- LaRhSb2 (C2/m): HSE06 hybrid DFT density of states within about 0.4 eV of the Fermi level 0.579 states/eV per atom
- Ti2WMoSe8 (Imm2), Pb dopant on a Ti site (PbTi), substitution level 1/4: r2SCAN+rVV10 density of states within about 0.4 eV of the Fermi level 0.338 states/eV per atom
- Sc2PdAu (P4/mmm): HISS density of states within about 0.4 eV of the Fermi level 0.485 states/eV per atom
- IrCuIn4 (Fmmm): r2SCAN meta-GGA density of states within about 0.4 eV of the Fermi level 0.486 states/eV per atom